First-principles data

Q: What does SOGGA give for Cu₂HgSiSTe₂Se (space group Cm) (under +3.6% shear between [001] and [010])?
A: The total energy per atom referenced to zero strain is 2.361 meV/atom and the shear stress τ is 0.892 GPa.

Task: estimate the rMGGAC result for GeSi₂ (space group Imm2).
Answer: calculated direct band gap 1.626 eV

Q: What does r2SCAN-L give for Ga₂BAlN₃As (space group Pm)?
A: The conduction-band effective mass is 0.22 m_e.

Q: What does HSE06 give for AlIn₃P₂AsSb (space group P1) (+2% [010] uniaxial strain)?
A: The calculated direct band gap is 1.117 eV, the total energy per atom referenced to zero strain is 2.098 meV/atom and the applied uniaxial stress (σ > 0 for tension) is 1.273 GPa.

Task: estimate the HSE06 result for Be₄Te₃Se (space group Amm2) (biaxially strained by +2% in the (010) plane).
Answer: length of lattice vector a 3.990 angstrom, b-axis lattice constant 9.428 angstrom, lattice parameter c 9.572 angstrom, D_calc 4.591 g/cm³, average nearest-neighbour interatomic distance 2.360 angstrom and shortest bond length from Be to its first coordination sphere 2.292 angstrom

Task: estimate the MACE-MPA-0 (machine-learned potential) result for RbFeSe2 (space group C2/c) (-0.8% biaxial strain in the (010) plane).
Answer: volume 28.5 A^3/atom

Task: estimate the PBEsol result for TiNbVBi (space group I4/mmm) (biaxially strained by +1% in the (100) plane).
Answer: volume 17.9 A^3/atom

Task: estimate the PBEsol result for Mo₃Ir₂Cu₃ (space group Amm2).
Answer: calculated E_gap 0.00 eV